Simulation summary

crystal, symmetry, case, theory, remark, result, expt.
hexagonal La2Zn3Al6, P-62m, -, DFT-r2SCAN, -, crystallographic density D_x 4.77 g cm⁻³; energy relative to competing phases 28 meV/atom; cohesive energy of the solid 3.50 eV atom⁻¹; electronic DOS g(E_F) 0.26 per eV per atom, -
(10-1) monoclinic Ca2AlPN4 surface, P2_1/m, -, DFT-r2SCAN, -, surface formation energy 1.18 J/m2, -
chalcopyrite CuInSe2, I-42d, -, DFT-r2SCAN, -, crystallographic density D_x 5.68 g cm⁻³; energy relative to competing phases -35 meV/atom; cohesive energy of the solid 3.40 eV atom⁻¹; electronic DOS g(E_F) 0.00 per eV per atom, "density = 5.77 g/cm³ (chalcopyrite), cohesive energy = 3.239 eV per atom (mass spectrometry)"
tetragonal SrCuF4, I4/mcm, -, r2SCAN+U, without scattering by spins, "BTE-calculated LTC along the a axis at 300 K using r2SCAN+U 3.28 W/m-K; lattice thermal conductivity along the b axis at 300 K (BTE, r2SCAN+U) 3.28 W/m-K; lattice thermal conductivity along the c axis at 300 K (BTE, r2SCAN+U) 3.34 W/m-K; lattice thermal conductivity along the most conductive direction at 300 K (BTE, r2SCAN+U) 3.34 W/m-K; r2SCAN+U BTE mean phonon thermal conductivity at 300 K neglecting phonon-isotope scattering 3.30 W/m-K", -
geikielite (magnesium titanate), -, -, "PBEsol, with HSE06's band energies", -, "hole mobility weighted by the density-of-states effective mass to the power 3/2 120 cm²/(V s); basal-plane hole mobility (tetragonal, trigonal or hexagonal crystal) 3 cm²/(V s)", -
orthorhombic Na3CuTe2, Pnma, -, r2SCAN+rVV10, -, crystallographic density D_x 4.04 g cm⁻³; energy relative to competing phases 43 meV/atom; cohesive energy of the solid 2.90 eV atom⁻¹, -
hexagonal HfZnGa, P-6m2, -, "Meep, on r2SCAN", -, WGP ER (λ = 365 nm) 43.0 dB; wire grid polarizer transmission (365 nm) 62 %, -
orthorhombic Zn2GaO2N, Cmc2_1, temperature: 300, DFT-r2SCAN, -, "κ_ph ∥ c (300 K, BTE, r2SCAN) 40.47 W/m-K", -
tetragonal Co2Al3, I4/mmm, -, DFT-r2SCAN, the magnetic order is undecided, maximum local moment m_max 0.85 μB; μ_0M_s 0.00 T; magnitude of the spin polarization at the Fermi level 0.00 %; energetic preference for ferromagnetism over the lowest-lying alternative ordering 0.0 meV per magnetic atom, -
MnFe2Co3, P4/mmm, -, revTPSS, -, atomic volume 11.2 Å³ per atom, -
tetragonal Ag2InGaSe4, I-4, -, DFT-HSE06, -, atomic volume 26.6 Å³ per atom, -
(10-14) rhombohedral PrSmS3 surface, R-3, -, r2SCAN+rVV10, -, surface formation energy 0.84 J/m2, -
orthorhombic Y3Cu6Sn5, Immm, -, DFT-r2SCAN, -, crystallographic density D_x 7.64 g cm⁻³; energy relative to competing phases 20 meV/atom; cohesive energy of the solid 4.13 eV atom⁻¹; electronic DOS g(E_F) 0.26 per eV per atom, -
(114) tetragonal BeZnSn2As4 surface, I-42m, -, r2SCAN+rVV10, may be polar, surface formation energy 0.94 J/m2, -
hexagonal MgMoN2, P6_3/mmc, temperature: 300, Boltzmann equation in the hybrid HSE06, -, "direction-averaged lattice thermal conductivity κ_lat at 300 K from the HSE06 phonon BTE 59.69 W/m-K; lattice thermal conductivity along the least conductive direction at 300 K (BTE, HSE06) 31.83 W/m-K; max/min LTC anisotropy at 300 K (DFT-HSE06 + BTE) 2.31; mean ratio of phonon linewidth to phonon frequency at 300 K from the Boltzmann equation with HSE06 force constants 0.44 %; fractional contribution of the wave-like channel to κ_ph at T = 300 K (BTE, HSE06 force constants) 0.25 %", -
monoclinic FeCoSi2, P2_1, -, DFT-r2SCAN, -, magnetic moment 0.26 μB/atom, -